PtCu2Al2 (R3m) was studied in PET-OMat-S (machine-learned potential), where its bulk modulus equals 126 GPa.